Computed values

Calculations on BaLu2Se4 [Pnma] with DFT (r2SCAN) yield a density of 6.81 g/cm³, an energy above competing phases of -58 meV/atom and a cohesive energy of 5.20 eV/atom. In experiments on it, the density is 6.97 g/cm³ (CaFe2O4 type, X-ray). Calculations on HfSnSe<sub>4</sub> [P2/m] with r²SCAN+rVV10 yield a net moment of 0.0 μB per atom. With DFT (r2SCAN), we obtain for Pa<sub>3</sub>AsN<sub>4</sub> [Cmcm] an energy of formation of -1.9 eV per atom. With DFT (r2SCAN), we obtain for Zr15WN16 [P-6m2] an energy of formation of -1.8 eV per atom. With DFT (r2SCAN), we obtain for Pt<sub>2</sub>NiGa [I4/mmm] a bulk modulus of 217 GPa. With learned potential, on a structure that it relaxed and DFT didn't, we obtain for the FeNiPt<sub>2</sub> (111) surface [P4/mmm] an adsorption energy of C by a learned potential, on a structure that it relaxed and DFT didn't of 2.50 eV, an adsorption energy of O by a learned potential, on a structure that it relaxed and DFT didn't of 0.45 eV and an adsorption energy of C less that of O by a learned potential, on a structure that it relaxed and DFT didn't of 2.05 eV. Calculations on Ra<sub>2</sub>Ba<sub>2</sub>O(O<sub>2</sub>)<sub>3</sub> [C2/m] with hybrid DFT (HSE06) yield a calculated least direct gap of 4.14 eV. With DFT (r2SCAN), we obtain for CaSi<sub>2</sub>Se<sub>5</sub> [Cmce] a net moment of 0.0 μB per atom. With DFT (r2SCAN), we obtain for the Pt<sub>2</sub>AuAl (103) surface [P4/mmm] a work function of 5.1 eV. With DFT (r2SCAN), we obtain for Na<sub>3</sub>AlO<sub>2</sub>(O<sub>2</sub>) [Imma] a density of 2.27 g/cm³, an energy above competing phases of 235 meV/atom and a cohesive energy of 4.05 eV/atom. With DFT (r2SCAN), we obtain for Ag21Hg3Si7BO32 [R3] a bulk modulus of 96 GPa. With DFT (r2SCAN), we obtain for the Hf<sub>12</sub>C<sub>8</sub>As<sub>5</sub> (0001) surface [P-6m2] a surface energy of 0.3 J/m².